Computed values

Within r²SCAN, an extra Au atom in amorphous La2O3 (charge +1, mean over cells) (remark: a learned potential made the glass) is found to have a Bader charge of Au (at the transition state of migration) of 0.25 e, a net spin moment (at the transition state of migration) of 0.0 μB, a distance from Au to its nearest atom (at the transition state of migration) of 2.04 Å and a strain energy of the glass (at the transition state of migration) of 1.29 eV.